DFT results

r2SCAN ΔSCF on r2SCAN+rVV10 geometries predicts that a surface Ru atom (bonded to 9 Ru, and to O of the adsorbate; level with the adsorbate-free surface's top heavy atom; one of 2 alike) beside intact adsorbed SO2 on pristine Ru(0001) (at a coverage of 0.99/nm²) has an E_B(Ru 3d5/2) (E_F = 0, calibrated to one experimental line) of 279.86 eV, a Ru 3d5/2 CLS relative to the substrate component of -0.14 eV, a Ru 3d5/2 XPS shift due to initial-state effects, measured from the substrate's own peak of -0.07 eV and a final-state component of the Ru 3d5/2 CLS (referenced to the substrate line) of -0.07 eV.